Q: What does DFT-PBE give for InF3 [Pm-3m, cubic] (at the lattice parameters of ScF3) (remark: without LO-TO splitting)?
A: The highest Γ-point phonon frequency is 636 cm⁻¹.

Task: estimate the DFT-PBE result for Hg5Sn [R32] (+3% uniaxial strain along [0001], other dimensions held).
Answer: average nearest-neighbor distance ⟨d_NN⟩ 3.322 Å, min. Hg–1NN distance 3.316 Å and longest Hg–X distance (X = first-shell neighbor) 3.511 Å

Task: estimate the PET-OMAD-S (machine-learned potential) result for SnCdS2 [P4/mmm, tetragonal].
Answer: enthalpy of formation -0.5 eV/atom

Q: What does DFT-PBEsol give for ordered Sc0.6Ga0.2Al0.2N [Cm, monoclinic]?
A: The ε_s is 52.

Q: What does PET-MAD-S 1.6 (machine-learned potential) give for TiVSi2 [Cmmm, orthorhombic] (at 12 GPa)?
A: The atomic volume is 13 Å3/atom.

Q: What does DFT-HSE06 give for an isolated sheet of ordered W0.5Mo0.5SSe (under an in-plane biaxial strain of +0.8%)?
A: The ionization potential (IP) is 5.9 eV.

Task: estimate the DFT-HSE06 result for CaLaRu2O6 [Fm-3m, cubic].
Answer: calculated bandgap energy 0.0 eV

Task: estimate the HSE06@PBE result for an isolated sheet of CdBr2.
Answer: electron affinity χ 3.8 eV

Task: estimate the DFT-PBEsol result for Co3Pt4Sn4 [P3m1].
Answer: magnetization M 0.0 μB per atom

Task: estimate the DFT-PBE result for TiCoAl2 [Fm-3m, cubic] (at the lattice parameters of FeCoAl2).
Answer: electronic DOS in a window of about ±0.2 eV centered on the Fermi energy 0.972 states/eV per atom, avg. Fermi velocity v_F 1.793 10⁵ m/s, spin polarization ratio near the Fermi energy 82.22 %, single-crystal elastic constant C11 210.6 GPa, single-crystal elastic constant C12 275.2 GPa and single-crystal elastic constant C44 89.08 GPa

Q: What does rev-vdW-DF2 give for Ge2SiC [P-6m2, hexagonal] (at 2 GPa)?
A: The volumetric strain is -11.35 %.

Task: estimate the DFT-PBE result for HfMoN2 [P-3m1, trigonal].
Answer: lattice parameter a 2.961 Å, c 5.798 Å, crystal density 11.40 g/cm³, average nearest-neighbor distance ⟨d_NN⟩ 2.229 Å, min. N–1NN distance 2.217 Å and longest N–X distance (X = first-shell neighbor) 2.266 Å

Task: estimate the DFT-PBEsol result for SnSi2O6 [C2, monoclinic] ((001) plane strained biaxially by +1.5%, remaining dimensions unchanged).
Answer: average nearest-neighbor distance ⟨d_NN⟩ 1.670 Å, min. O–1NN distance 1.632 Å and longest O–X distance (X = first-shell neighbor) 1.647 Å

Task: estimate the PET-OMAD-S (machine-learned potential) result for Ga5SbAs6 [Pmm2, orthorhombic].
Answer: lowest zone-centre optic mode frequency (negative when imaginary) 35.38 cm⁻¹

Q: What does PBE+D3(BJ) give for AsNbSe2Te2 [P-6m2]?
A: The enthalpy of formation is -0.3 eV/atom.

Q: What does DFT-r2SCAN give for KMnSnF7 [Cmcm, orthorhombic]?
A: The max. atomic spin moment m_s is 4.630 μ_B.

Task: estimate the revPBE result for Fe4CoNi3 [P4mm, tetragonal] (+2.4% (100) biaxial strain).
Answer: magnetization M 1.7 μB per atom

Q: What does DFT-PBE give for Zn2As2O7 [C2/m, monoclinic] (+1.2% (010) biaxial strain)?
A: The longest As–X distance (X = first-shell neighbor) is 1.750 Å and the out-of-plane strain normal to (010) is -1.293 %.

Task: estimate the DFT-PBEsol result for Ti4NbN5 [Immm, orthorhombic].
Answer: atomic volume 10 Å3/atom

Q: What does DFT-PBEsol give for Mn3Ag2Cu5 [P4/mmm, tetragonal] (+0.8% (001) biaxial strain)?
A: The calculated bandgap energy is 0.0 eV.

Q: What does DFT-r2SCAN give for ZrS2 [I41/amd]?
A: The calculated lowest direct bandgap is 1.178 eV.

Task: estimate the DFT-PBE result for rock-salt ZrN [Fm-3m] (+0.75% biaxial strain in the (001) plane).
Answer: electronic DOS in a window of about ±0.2 eV centered on the Fermi energy 0.342 states/eV per atom, avg. Fermi velocity v_F 9.932 10⁵ m/s, strain-induced change in total energy 2.291 meV atom⁻¹ and mean in-plane normal stress in the tension-positive convention 4.145 GPa

Q: What does DFT-PBE give for NbP [Fm-3m, cubic]?
A: The atomic volume is 16 Å3/atom.

Task: estimate the DFT (LDA) result for ZrNbTi2O8 [C222, orthorhombic].
Answer: max. atomic spin moment m_s 0.001 μ_B

Task: estimate the DFT-PBE result for Mg6SeSTe4 [C222, orthorhombic] (remark: doubtful).
Answer: orientationally averaged effective hole mass (harmonic average) 0.460 m0

Task: estimate the LAK result for W2MoS9 [Cmmm, orthorhombic] (remark: doubtful: it includes the strain energy of another functional's geometry).
Answer: enthalpy of formation -0.1 eV/atom

Q: What does DFT-PBEsol give for HfNb5N6 [P-6m2] (+2.4% uniaxial strain along [11-20])?
A: The electronic DOS in a window of about ±0.4 eV centered on the Fermi energy is 0.255 states/eV per atom, the strain-induced change in total energy is 9.090 meV atom⁻¹ and the uniaxial tensile stress (negative in compression) is 11.79 GPa.

Task: estimate the RPBE result for MgMn2Te3 [P-3m1, trigonal] (remark: doubtful: the gap is so narrow that the bands may be inverted).
Answer: orientationally averaged effective hole mass (harmonic average) 0.279 m0

Task: estimate the MACE-MPA-0 (machine-learned potential) result for LaYAl2O6 [Imm2, orthorhombic].
Answer: bulk elastic modulus 187 GPa

Task: estimate the MACE-MPA-0 (machine-learned potential) result for CaOsO2S [P4/mmm, tetragonal] (remark: doubtful: it relaxed to a cell whose proportions differ from the given one's by over 8%; without LO-TO splitting).
Answer: highest Γ-point phonon frequency 669 cm⁻¹

Q: What does HSE06@PBE give for SnSi3Ge4 [I-42m] (+3.6% shear strain between [001] and [110])?
A: The calculated bandgap energy is 0.7 eV.

Q: What does DFT-PBEsol give for ordered CsPbBr1.5I1.5 [Pmmm, orthorhombic] (at 2 GPa)?
A: The CBM effective mass is 0.12 m0.